Calculated properties

Calculations on La2Pt4Ga3Sn (P-4m2) with r²SCAN yield a real part of the dielectric constant at a wavelength of 633 nm of -5.8 and an imaginary part of the dielectric function at 633 nm of 14. With r²SCAN, we obtain for Y6CO2N3 (C2/m) a real part of the dielectric constant at a wavelength of 633 nm of 4.2 and an imaginary part of the dielectric function at 633 nm of 3.3. Calculations on Sc6RuIn5 (Cmmm) with r²SCAN yield a real part of the dielectric constant at a wavelength of 633 nm of 0.82 and an imaginary part of the dielectric function at 633 nm of 20. Calculations on CaMg7Cu5 (Imm2) with r²SCAN yield a real part of the dielectric constant at a wavelength of 633 nm of -17 and an imaginary part of the dielectric function at 633 nm of 7.8. With r²SCAN, we obtain for dhcp La a real part of the dielectric constant at a wavelength of 633 nm of -18 and an imaginary part of the dielectric function at 633 nm of 24. With r²SCAN, we obtain for Sr2MgNiSn6 (P-3m1) a real part of the dielectric constant at a wavelength of 633 nm of -9.0 and an imaginary part of the dielectric function at 633 nm of 22. With r²SCAN, we obtain for BaPt6Sb4 (I-42m) a real part of the dielectric constant at a wavelength of 633 nm of 0.37 and an imaginary part of the dielectric function at 633 nm of 18. With r2SCAN+rVV10, we obtain for La6BiP2Te3 (C2/m) a real part of the dielectric constant at a wavelength of 633 nm of 7.2 and an imaginary part of the dielectric function at 633 nm of 3.6. With r²SCAN, we obtain for SrAu4ZnAl2 (R-3m) a real part of the dielectric constant at a wavelength of 633 nm of -7.2 and an imaginary part of the dielectric function at 633 nm of 16. Calculations on Sc5Mg2Hf (I4/mmm) with r²SCAN yield a real part of the dielectric constant at a wavelength of 633 nm of -2.9 and an imaginary part of the dielectric function at 633 nm of 21. Calculations on La2Au4Zn3Sn (P-4m2) with r²SCAN yield a real part of the dielectric constant at a wavelength of 633 nm of -12 and an imaginary part of the dielectric function at 633 nm of 18. With r²SCAN, we obtain for La2MgGe2 (P4/mbm) a real part of the dielectric constant at a wavelength of 633 nm of 12 and an imaginary part of the dielectric function at 633 nm of 22. With r²SCAN, we obtain for HfNi2Ir (P4/mmm) a real part of the dielectric constant at a wavelength of 633 nm of 18 and an imaginary part of the dielectric function at 633 nm of 30. Calculations on ErPt4In (F-43m) with r²SCAN yield a real part of the dielectric constant at a wavelength of 633 nm of 8.5 and an imaginary part of the dielectric function at 633 nm of 25. With r2SCAN+rVV10, we obtain for Ni2PtTe6 (C2/m) a real part of the dielectric constant at a wavelength of 633 nm of -11 and an imaginary part of the dielectric function at 633 nm of 25. With r2SCAN+rVV10, we obtain for Sr4Pt3Bi8 (P-4m2) a real part of the dielectric constant at a wavelength of 633 nm of -8.4 and an imaginary part of the dielectric function at 633 nm of 6.3. Calculations on ordered Hf0.5Zr0.5Zn (P4/mmm) with r²SCAN yield a real part of the dielectric constant at a wavelength of 633 nm of 8.2 and an imaginary part of the dielectric function at 633 nm of 27. With r²SCAN, we obtain for Sc4AuAl3 (P4/mmm) a real part of the dielectric constant at a wavelength of 633 nm of -2.4 and an imaginary part of the dielectric function at 633 nm of 22. Calculations on Sr6Ag5Au (Cmmm) with r²SCAN yield a real part of the dielectric constant at a wavelength of 633 nm of 0.18 and an imaginary part of the dielectric function at 633 nm of 7.4. Calculations on TiWTc (Cmcm) with r²SCAN yield a real part of the dielectric constant at a wavelength of 633 nm of 13 and an imaginary part of the dielectric function at 633 nm of 34. Calculations on VRh5Zn2 (I4/mmm) with r²SCAN yield a real part of the dielectric constant at a wavelength of 633 nm of -11 and an imaginary part of the dielectric function at 633 nm of 43. With r²SCAN, we obtain for Nb3N2 (R-3c) a real part of the dielectric constant at a wavelength of 633 nm of 1.6 and an imaginary part of the dielectric function at 633 nm of 25. Calculations on ordered Ta0.8Nb0.2 (I4/m) with r²SCAN yield a real part of the dielectric constant at a wavelength of 633 nm of -4.1 and an imaginary part of the dielectric function at 633 nm of 7.7. With r²SCAN, we obtain for Y6Zn5Sn (Cmmm) a real part of the dielectric constant at a wavelength of 633 nm of 2.4 and an imaginary part of the dielectric function at 633 nm of 23.